[PBEsol] Al6Re in Cmcm, #63, Al lattice sites left vacant at random, 6.1 per 100 lattice sites, or 7% of the Al sites (remark: the perfect host distorts too; many defects may have changed form on relaxing; not fully relaxed): typical distance from Re to the nearest Re = 4.47 Å, typical distance from Re to the nearest Al = 2.51 Å, typical distance from Al to the nearest Al = 2.65 Å